DFT results

According to HSE06, tungsten on the aluminum site in cubic AlGa3P4 (P-43m, no. 215) (ordered phase of the alloy) has a shortest W–P bond length, q = -1 of 2.34 Å and an off-center displacement of W (charge state -1) of 0.01 Å.